DFT results

DFT (PBEsol) predicts that germanium at the indium position in SbIn2Bi3 (P-6m2) (1 out of 8) has a DOS within ~0.4 eV of EF of 0.560 states/eV per atom.
r2SCAN meta-GGA predicts that a neutral rhodium vacancy in A15 Nb3Rh (32-atom simulation cell) has a DOS within ~0.4 eV of EF of 0.880 states/eV per atom.
PBE+D3(BJ) predicts that a neutral tungsten vacancy in TaWS4 (P-6m2) (24-atom simulation cell) has a DOS within ~0.4 eV of EF of 0.636 states/eV per atom.
DFT (PBE) gives ordered Ge0.7Sn0.3 (Imm2) a DOS within ~0.4 eV of EF of 0.085 states/eV per atom.
DFT (PBE) gives MoMn2Si (Fm-3m) (remark: doubtful) a DOS within ~0.4 eV of EF of 0.484 states/eV per atom.
DFT (PBE) gives rutile MoO2 (P42/mnm) a DOS within ~0.4 eV of EF of 0.421 states/eV per atom, a spin polarisation of the electronic states near the Fermi level of 54.79 % and a maximum spin magnetic moment on a single atom of 1.810 μ_B.
r2SCAN meta-GGA predicts that boron at the carbon position in Zr2AlC MAX phase (P63/mmc) (doped with 25% boron) (remark: doubtful: the average over energy may be far from the value at the Fermi level itself, and can even change the other way) has a DOS within ~0.4 eV of EF of 0.447 states/eV per atom.
WC gives FeCoB (Ima2) a DOS within ~0.4 eV of EF of 0.838 states/eV per atom, a spin polarisation of the electronic states near the Fermi level of -29.35 % and a maximum spin magnetic moment on a single atom of 1.915 μ_B.
DFT (PBEsol) predicts that vanadium at the titanium position (site 2 of 2) in Hf2Ti3CN4 (R-3m) (1 out of 12) has a DOS within ~0.4 eV of EF of 0.365 states/eV per atom.
r2SCAN meta-GGA predicts that neutral aluminum on the magnesium site (next to 4 Al, 2 In and 6 Mg) in ordered MgAl0.5In0.5 (P2/m) (32-atom simulation cell) has a DOS within ~0.4 eV of EF of 0.371 states/eV per atom.
DFT (PBE) predicts that gallium at the germanium position (6-fold site) in CoNi3Ge2Si2 (Pm) (doped with 12.5% gallium) has a DOS within ~0.4 eV of EF of 0.307 states/eV per atom.
RPBE gives WReS3Se (P3m1) a DOS within ~0.4 eV of EF of 0.367 states/eV per atom.
AM05 gives Ca6Cu3Al20Sn (Cmm2) a DOS within ~0.4 eV of EF of 0.280 states/eV per atom.
DFT-LDA gives cubic Laves phase NbCr2 (remark: doubtful) a DOS within ~0.4 eV of EF of 1.042 states/eV per atom.
DFT (PBE) predicts that antimony at the selenium position in FeSe (P4/nmm) (doped with 25% antimony) (remark: doubtful: the cells may be in different spin or electronic states, so their differences needn't come from the stated change) has a DOS within ~0.4 eV of EF of 0.944 states/eV per atom, a spin polarisation of the electronic states near the Fermi level of -30.09 %, a total spin moment per cell of 3.255 μ_B and a maximum spin magnetic moment on a single atom of 0.890 μ_B.
DFT (PBEsol) predicts that neutral nickel on the cadmium site in CdNi3O4 (Pm-3m) (32-atom simulation cell) has a DOS within ~0.4 eV of EF of 0.615 states/eV per atom, a spin polarisation of the electronic states near the Fermi level of -47.10 %, a total spin moment per cell of 21.36 μ_B and a maximum spin magnetic moment on a single atom of 1.475 μ_B.